Simulation summary

crystal, case, method, remark, initial-state ΔBE(In 1s) vs. the In mean in the defect-free film [eV], "In 1s binding energy shift without final-state effects, relative to the same atom in the absence of the defect [eV]"
amorphous-phase InGaZnO₄, "In atom (with a share of the trapped electrons; neighbours O at 2.07 and 2.19 Å; nearest metal Zn at 2.67 Å; 1.97 Å from the defect) at an O vacancy holding one H (charge -1; as H on metal; the missing O was bonded to 3 In and 1 Zn; nearest metals Zn at 1.6 Å, In at 2.0 Å, In at 2.3 Å, In at 2.5 Å and Ga at 3.6 Å)", r²SCAN, "not checked against measurements; a learned potential made the glass; metals trap two of the electrons, and in HSE06 such forms are almost never as stable as charge +1; without the cell's charged background, about 0.2 eV higher per unit of positive charge; with the core hole its sign may differ", 0.46, 0.19